Simulation summary

According to DD-RSH-CAM, a Pt dopant on an Al site (Pt_Al) in Al7ScN8 [Cm] (chemically ordered alloy, 2a site, 4 N neighbors, mean bond length 1.91 Å) has a d_min(Pt–N), q = +3 of 1.86 Å, a Δr(Pt) from the lattice site, q = +3 of 0.36 Å, a d_min(Pt–N), q = +2 of 1.94 Å, a Δr(Pt) from the lattice site, q = +2 of 0.35 Å, a d_min(Pt–N), q = +1 of 2.02 Å and a Δr(Pt) from the lattice site, q = +1 of 0.38 Å.

According to DD-RSH-CAM, a Pt dopant on a Ga site (Pt_Ga) in Al7GaN8 [Cm] (atomically ordered alloy) has a d_min(Pt–N), q = 0 of 2.08 Å, a Δr(Pt) from the lattice site, q = 0 of 0.02 Å, a d_min(Pt–N), q = -1 of 2.11 Å, a Δr(Pt) from the lattice site, q = -1 of 0.15 Å, a d_min(Pt–N), q = -2 of 2.06 Å and a Δr(Pt) from the lattice site, q = -2 of 0.43 Å.

According to hybrid DFT (HSE06), Pt on Si's site in Si2CN4 [Aea2] has a d_min(Pt–N), q = +1 of 1.89 Å, a Δr(Pt) from the lattice site, q = +1 of 0.38 Å, a d_min(Pt–N), q = 0 of 1.98 Å, a Δr(Pt) from the lattice site, q = 0 of 0.45 Å, a d_min(Pt–N), q = -1 of 2.01 Å and a Δr(Pt) from the lattice site, q = -1 of 0.53 Å.